Calculated properties

Task: estimate the r2SCAN+rVV10 result for the ligand transfer O* + NbCl5 → O-NbCl4* + Cl*, which hands Cl to a top Ga atom (originally bonded to 3 O) on bare β-Ga2O3(010) (1.37 nm² cell) (remark: includes a rearrangement of the surface; the surface is metastable, as it has a lower form).
Answer: Cl-Ga distance of the newly formed bond in the product 2.27 Å and Nb-O distance of the newly formed bond in the product 1.81 Å